Computed values

Cu2Ag5 (space group C2/m)
functional: GAM
density of electronic states g(E) within roughly 0.4 eV on either side of the Fermi level: 0.283 states/eV per atom

Pt4CaGe2 (space group P42/mnm), neutral interstitial hydrogen, simulation box of 28 atoms
functional: GAM
density of electronic states g(E) within roughly 0.4 eV on either side of the Fermi level: 0.405 states/eV per atom

Zn5CuHf6 (space group C2/m), neutral zinc vacancy (site 3 of 3), simulation box of 24 atoms
functional: PBEsol
density of electronic states g(E) within roughly 0.4 eV on either side of the Fermi level: 0.812 states/eV per atom

SrCa2YPt (space group P4/mmm), neutral Y interstitial, 30-atom cell
functional: HISS
remark: doubtful: the cell, or its vacuum, may be too small for this result
density of electronic states g(E) within roughly 0.4 eV on either side of the Fermi level: 0.794 states/eV per atom

TaTi3N (space group Pm-3m), neutral nitrogen vacancy, simulation box of 40 atoms
functional: GAM
density of electronic states g(E) within roughly 0.4 eV on either side of the Fermi level: 0.749 states/eV per atom

Fe5Mn2 (space group P-1)
functional: HSE06
density of electronic states g(E) within roughly 0.4 eV on either side of the Fermi level: 0.406 states/eV per atom
spin polarization ratio near the Fermi energy: -48.98 %
largest local spin magnetic moment μ_spin: 3.885 μ_B

BaGa4Al3 (space group P4/mmm), Zn substituting for Al (8-fold site), 16.7% Zn
functional: PBEsol+D3(BJ)
remark: doubtful: the k-mesh, or the interpolation on it, may be too coarse
density of electronic states g(E) within roughly 0.4 eV on either side of the Fermi level: 0.243 states/eV per atom

Ti3Rh2In3 (space group P-62m)
functional: optPBE-vdW
density of electronic states g(E) within roughly 0.4 eV on either side of the Fermi level: 0.694 states/eV per atom

InSc2MgN (space group P4/mmm), neutral magnesium antisite on the scandium site, simulation box of 30 atoms
functional: r2SCAN
density of electronic states g(E) within roughly 0.4 eV on either side of the Fermi level: 0.249 states/eV per atom

Ta2SnPtSe8 (space group P3m1), neutral tantalum vacancy (site 2 of 2), simulation box of 36 atoms
functional: r²SCAN+D3(BJ)
density of electronic states g(E) within roughly 0.4 eV on either side of the Fermi level: 0.313 states/eV per atom

Pd6NbMg (space group P4/mmm), titanium on the niobium site, 1/4 substitution
functional: HSE06
density of electronic states g(E) within roughly 0.4 eV on either side of the Fermi level: 0.355 states/eV per atom

TaWS2Se2 (space group P3m1), Mo substituting for W, 1 in 4
functional: rev-vdW-DF2
density of electronic states g(E) within roughly 0.4 eV on either side of the Fermi level: 0.373 states/eV per atom